{"formula": "KCuH3", "sg": "I4/mmm", "case": "on the lattice of KAuH3", "xc": "vdW-DF2", "arithmetic mean of the Voigt and Reuss shear moduli [GPa]": 7.81, "Young's modulus (Voigt–Reuss–Hill average) [GPa]": 18.17, "elastic stiffness c11 [GPa]": 17.11, "elastic stiffness c12 [GPa]": 4.32, "elastic stiffness c13 [GPa]": 3.01}
{"formula": "Ga3VO7", "sg": "R3m", "xc": "PET-MAD-S 1.6 (machine-learned potential)", "arithmetic mean of the Voigt and Reuss shear moduli [GPa]": 56.32, "Young's modulus (Voigt–Reuss–Hill average) [GPa]": 149.8, "elastic stiffness c11 [GPa]": 206.4, "elastic stiffness c12 [GPa]": 100.0, "elastic stiffness c13 [GPa]": 119.6, "elastic stiffness c33 [GPa]": 242.1}
{"formula": "TiTa2Nb6", "sg": "P-31m", "xc": "SevenNet-0 (machine-learned potential)", "arithmetic mean of the Voigt and Reuss shear moduli [GPa]": 7.78, "Young's modulus (Voigt–Reuss–Hill average) [GPa]": 22.95, "elastic stiffness c11 [GPa]": 172.9, "elastic stiffness c12 [GPa]": 154.2, "elastic stiffness c13 [GPa]": 170.0, "elastic stiffness c33 [GPa]": 179.8}
{"formula": "Mg6NiGa2", "sg": "P-62m", "xc": "r2SCAN", "arithmetic mean of the Voigt and Reuss shear moduli [GPa]": 30.54, "Young's modulus (Voigt–Reuss–Hill average) [GPa]": 77.21, "elastic stiffness c11 [GPa]": 106.0, "elastic stiffness c12 [GPa]": 37.28, "elastic stiffness c13 [GPa]": 37.38, "elastic stiffness c33 [GPa]": 66.91}
{"formula": "Ga5AlN6", "sg": "Pmm2", "xc": "r2SCAN", "arithmetic mean of the Voigt and Reuss shear moduli [GPa]": 114.6, "Young's modulus (Voigt–Reuss–Hill average) [GPa]": 288.5, "Poisson's ratio νH in the Hill approximation": 0.258, "Vickers hardness predicted by an empirical model [GPa]": 17.31, "isotropic aggregate VP [km s⁻¹]": 7.890}
{"formula": "Y3Zn2Ga", "sg": "P-3m1", "xc": "SevenNet-0 (machine-learned potential)", "arithmetic mean of the Voigt and Reuss shear moduli [GPa]": 19.75, "Young's modulus (Voigt–Reuss–Hill average) [GPa]": 53.61, "elastic stiffness c11 [GPa]": 89.45, "elastic stiffness c12 [GPa]": 49.86, "elastic stiffness c13 [GPa]": 48.64, "elastic stiffness c33 [GPa]": 90.92}
{"formula": "BaWO4", "sg": "I41/amd", "xc": "r2SCAN", "arithmetic mean of the Voigt and Reuss shear moduli [GPa]": 13.32, "Young's modulus (Voigt–Reuss–Hill average) [GPa]": 37.11, "elastic stiffness c11 [GPa]": 104.7, "elastic stiffness c12 [GPa]": 20.71, "elastic stiffness c13 [GPa]": 35.67}
{"formula": "CaVIrGe2", "sg": "I-4m2", "xc": "SevenNet-l3i5 (machine-learned potential)", "arithmetic mean of the Voigt and Reuss shear moduli [GPa]": 32.55, "Young's modulus (Voigt–Reuss–Hill average) [GPa]": 86.92, "elastic stiffness c11 [GPa]": 120.0, "elastic stiffness c12 [GPa]": 68.89, "elastic stiffness c13 [GPa]": 70.16, "elastic stiffness c33 [GPa]": 134.3}
{"formula": "RuCo4Ag3", "sg": "Pmmm", "xc": "MACE-MPA-0 (machine-learned potential)", "arithmetic mean of the Voigt and Reuss shear moduli [GPa]": 60.45, "Young's modulus (Voigt–Reuss–Hill average) [GPa]": 157.9, "Poisson's ratio νH in the Hill approximation": 0.306, "isotropic aggregate VP [km s⁻¹]": 4.696, "transverse elastic wave velocity in the polycrystal [km s⁻¹]": 2.483, "Debye temperature from elastic wave velocities [K]": 343.0}
{"formula": "Y2S3", "sg": "P21/m", "xc": "SOGGA", "arithmetic mean of the Voigt and Reuss shear moduli [GPa]": 29.23, "Young's modulus (Voigt–Reuss–Hill average) [GPa]": 76.24, "Poisson's ratio νH in the Hill approximation": 0.304, "isotropic aggregate VP [km s⁻¹]": 5.200, "transverse elastic wave velocity in the polycrystal [km s⁻¹]": 2.759}
{"formula": "La3CuTiSe7", "sg": "P63", "xc": "PET-OMat-S (machine-learned potential)", "arithmetic mean of the Voigt and Reuss shear moduli [GPa]": 23.77, "Young's modulus (Voigt–Reuss–Hill average) [GPa]": 61.61, "elastic stiffness c11 [GPa]": 87.81, "elastic stiffness c12 [GPa]": 33.20, "elastic stiffness c13 [GPa]": 36.03, "elastic stiffness c33 [GPa]": 68.91}
{"formula": "Mg2STe", "sg": "I-42d", "xc": "LDA", "arithmetic mean of the Voigt and Reuss shear moduli [GPa]": 14.27, "Young's modulus (Voigt–Reuss–Hill average) [GPa]": 38.92, "elastic stiffness c11 [GPa]": 58.15, "elastic stiffness c12 [GPa]": 41.89, "elastic stiffness c13 [GPa]": 42.49}